ωB97M-V//ωB97X-D3(BJ) predicts that gaseous Mo(CO)2(NO)⁻ (anion of: dicarbonyl(nitrosyl)molybdenum) has a ground-state spin multiplicity of 1.
ωB97M-V//PBE0-D3(BJ) predicts that gaseous [VMe4]2 (remark: spin-contaminated; a ground state's spin is unsure) has a ground-state spin multiplicity of 1.
ωB97M-V//ωB97X-D3(BJ) predicts that gaseous Sn(iPr)⁻ (anion of: isopropyltin) has a ground-state spin multiplicity of 3.
ωB97M-V//ωB97X-D3(BJ) predicts that gaseous SrI⁻ (anion of: strontium monoiodide) has a ground-state spin multiplicity of 1.
ωB97M-V//ωB97X-D3(BJ) predicts that gaseous Co(SiH3)Cp has a ground-state spin multiplicity of 4.
ωB97M-V//PBE0-D3(BJ) predicts that gaseous Fe(cod)(CO)3 (cod: 1,5-cyclooctadiene) has a ground-state spin multiplicity of 1.
ωB97M-V//PBE0-D3(BJ) gives gaseous WH2Cp2 a ground-state spin multiplicity of 1.
ωB97M-V//ωB97X-D3(BJ) predicts that gaseous WCpH2⁺ (cation of: (cyclopentadienyl)dihydridotungsten) has a ground-state spin multiplicity of 3.
ωB97M-V//ωB97X-D3(BJ) predicts that gaseous CBrI (name: bromoiodomethylene) has a ground-state spin multiplicity of 1.
ωB97M-V//ωB97X-D3(BJ) gives gaseous MnH⁻ (anion of: manganese monohydride) a ground-state spin multiplicity of 6.
ωB97M-V//ωB97X-D3(BJ) predicts that gaseous RuI2(CO)2 (name: dicarbonyldiiodoruthenium) has a ground-state spin multiplicity of 1.
ωB97M-V//ωB97X-D3(BJ) gives gaseous RhCp2⁺ (cation of: bis(cyclopentadienyl)rhodium) a ground-state spin multiplicity of 1.